Calculations on a Ga atom (bonded to 4 O; 3.90 Å from the defect) at interstitial H (charge -1; as H on metal; nearest metals Ga at 1.7 Å, Zn at 1.8 Å, Zn at 2.7 Å, Ga at 3.0 Å and Ga at 3.1 Å) in a-InGaZnO (In:Ga:Zn = 2:2:1) with r²SCAN (remark: not checked against measurements; a learned potential made the glass; usually not the lowest form at this charge; without the cell's charged background, about 0.2 eV higher per unit of positive charge; with the core hole its sign may differ) yield an initial-state Ga 1s binding-energy shift (relative to its element's mean in the defect-free film) of 0.30 eV and an initial-state Ga 1s binding-energy shift (relative to the same atom without the defect) of 0.07 eV.

Calculations on P on O's site in InGaZnO4 (P2/m) (with its cations ordered, on the O site with 3 In + 1 Zn neighbours at a mean 2.12 Å, net spin 1 μB at charge +4 and 0 μB at charge +3) with r²SCAN (remark: it has rearranged away from the named sites; one charge is never the lowest (negative U); an unsure charge correction) yield a mass-weighted displacement ΔQ between the charge states (+4/+3) of 7.81 amu^½ Å and a largest displacement of an atom between the charge states (+4/+3) of 0.88 Å.

Calculations on the reaction Si-O + H2 → Si-H + H-O of one molecule with one Si-O bond in a-HfSiO4 (single site chosen for a low-energy product: bond length 1.6 Å, Si under attack with 4 O neighbors, departing O with 2 Si neighbors and a bond angle of 130°) with rev-vdW-DF2 on r2SCAN+rVV10 geometries (remark: not checked against measurements; a learned potential made the glass; the search is unsure in glasses with a metal) yield an energy of the molecule beside the bond before it reacts (relative to the free gas and the empty glass) of 0.00 eV.

With r²SCAN, we obtain for the 11 non-hydroxyl O atoms (those within 4 Å of the defect) at interstitial H (charge -1; as a hydroxyl; nearest metals Zn at 2.4 Å, Zn at 2.5 Å, In at 2.5 Å, Zn at 2.5 Å and In at 2.9 Å) in a-InGaZnO (In:Ga:Zn = 5:1:6) (remark: not checked against measurements; a learned potential made the glass; metals trap two of the electrons, and in HSE06 such forms are almost never as stable as charge +1; includes a lasting rearrangement of the glass; without the cell's charged background, about 0.2 eV higher per unit of positive charge) a mean initial-state O 1s binding-energy shift (relative to the same atoms without the defect) of -0.15 eV.

Calculations on the H interstitial (H_i) in m-HfO2 (total magnetization (μB): 1 for q = 0, 0 for q = -1) with r2SCAN + one-dimensional multiphonon theory with HSE06 coupling (remark: one charge is never the lowest (negative U); depends on where the coupling is taken; such values missed their lab check badly, and real capture can be far faster) yield a direct multiphonon capture cross-section at 300 K (electron capture at charge 0) of 5.2e-16 cm².

Calculations on the gas-phase dissociative electron attachment e⁻ + AcOtBu → (CH3)3COC(O)CH2⁻ + H (parent molecule: tert-butyl acetate) with r2SCAN-D4//ωB97X-D3(BJ) (remark: not checked against measurements) yield a thermochemical threshold energy at 0 K of 2.43 eV.

Calculations on the gas-phase reaction Al(N(CH3)2)2(MeCp) → AlH(N(CH3)2)2 + cyclo[C(CH2)CHCHCHCH] with rev-vdW-DF2//PBE0-D3(BJ) (remark: not checked against measurements) yield a reaction enthalpy at 298 K of 148.6 kJ/mol.

With DD-RSH-CAM, we obtain for a substitutional Ba impurity at the Al site (BaAl) in AlN (remark: this method missed its lab check) a transition level above valence band (+2/+1) of 1.17 eV, a transition level below conduction band (+2/+1) of 5.23 eV, a transition level above valence band (+1/0) of 1.58 eV, a transition level below conduction band (+1/0) of 4.82 eV, a transition level above valence band (0/-1) of 2.22 eV and a transition level below conduction band (0/-1) of 4.17 eV.

With RPBE + transition-state theory with a kT/h prefactor, we obtain for a Si dangling bond (backed by three Si) near the interface of Al2O3 on Si(001) (0.5 Å into the Si from interface 2, the lower (001) face of Si against Al2O3, total charge 0, reaction: Si-H → bare Si + H in a nearby bond) (remark: one path at one site in one model; the same calculation in HSE06 missed its lab check) a log10 of the zero-point-corrected forward rate per second (at 125 °C) of -14.3, a log10 of the zero-point-corrected forward rate per second (at 400 °C) of -3.0, a log10 of the zero-point-corrected reverse rate per second (at 125 °C) of 6.4 and a log10 of the zero-point-corrected reverse rate per second (at 400 °C) of 9.3.

Calculations on the reaction Nb(N(CH3)2)* → Nb(CH3NCH2)* + H* on Si-terminated NbSi2(10-12) with harmonic transition-state theory on r2SCAN+rVV10//rev-vdW-DF2 (remark: the same calculation in rev-vdW-DF2 missed its lab check on barriers; the barrier may be too low, as DFT didn't follow the whole path) yield a log10 of the forward rate constant in s⁻¹ (200 °C) of 2.3, a log10 of the forward rate constant in s⁻¹ (300 °C) of 4.1, a log10 of the forward rate constant in s⁻¹ (400 °C) of 5.4 and a log10 of the backward rate constant in s⁻¹ (300 °C, per site at unit coverages) of 5.4.

Calculations on OH⁻ attack on a GeH2(OH)-SiH3 cluster representing SiGe with Ge–Si bond rupture in aqueous medium (3 additional explicit water molecules, 1 M etchant, associative mechanism) with ωB97M-V/SMD//B3LYP-D4 (remark: this method missed its lab check) yield a Gibbs energy of the reactant complex relative to the separated reactants (25 °C) of 17.4 kJ/mol, a Gibbs energy of the first transition state relative to the separated reactants (Ge-O forms and H transfer, 25 °C) of 39.5 kJ/mol, a Gibbs energy of the first intermediate relative to the separated reactants (adduct, 25 °C) of 31.8 kJ/mol, a Gibbs energy of the second transition state relative to the separated reactants (Ge-Si breaks, 25 °C) of 87.6 kJ/mol, a Gibbs energy of the second intermediate relative to the separated reactants (with the bond broken and a new group on the center, 25 °C) of 72.2 kJ/mol and a Gibbs energy of the third transition state relative to the separated reactants (H transfer, 25 °C) of 85.5 kJ/mol.

As measured, Cu (Fm-3m) has a work function of 4.48 eV (approximate, photoelectric threshold). Calculations on the (775) surface of Cu (Fm-3m) (off-cut from (111), not reconstructed) with LDA on rescaled PBEsol geometries (remark: not checked against measurements) yield a work function of 5.04 eV.